Calculated properties

Y3Al3Cr2O12 (Ia-3d) was studied in Boltzmann equation in r²SCAN+U, where its mean width of the phonons, as a share of their frequency, at 600 K by the Boltzmann equation in r2SCAN+U equals 2.44 %. Within Boltzmann equation in r²SCAN+U, Ba3V2O8 (R-3m) (temperature: 600) is found to have a mean width of the phonons, as a share of their frequency, at 600 K by the Boltzmann equation in r2SCAN+U of 19.13 %. Within Boltzmann equation in r²SCAN+U, Ba3CrO5 (P4/ncc, tetragonal) (temperature: 600) is found to have a mean width of the phonons, as a share of their frequency, at 600 K by the Boltzmann equation in r2SCAN+U of 14.9 %. Within Boltzmann equation in r²SCAN+U, LaCr3O6 (C2/m, monoclinic) (temperature: 600) is found to have a mean width of the phonons, as a share of their frequency, at 600 K by the Boltzmann equation in r2SCAN+U of 1.56 % and a share of the lattice thermal conductivity that is tunnelling between modes at 600 K by the Boltzmann equation in r2SCAN+U of 4.10 %. La3Ga3Cr2O12 (Ia-3d, cubic) (temperature: 600) was studied in Boltzmann equation in r²SCAN+U, where its mean width of the phonons, as a share of their frequency, at 600 K by the Boltzmann equation in r2SCAN+U equals 2.64 %. Ra2U2O7 (Imma, orthorhombic) (temperature: 600) was studied in Boltzmann equation in r²SCAN+U, where its mean width of the phonons, as a share of their frequency, at 600 K by the Boltzmann equation in r2SCAN+U equals 7.60 % and its share of the lattice thermal conductivity that is tunnelling between modes at 600 K by the Boltzmann equation in r2SCAN+U equals 46.00 %.